First-principles data

RPBE at r2SCAN's lattice gives the complex formed by a germanium substitutional and a native carbon interstitial (Ge_{C}–Cᵢ) in carbon (space group Fd3̄m) (charge -2, Cs symmetry) (remark: the defect has a further local mode, which wasn't calculated) a mean distance from C to 2 C neighbours (for the defect's C) of 1.355 Å.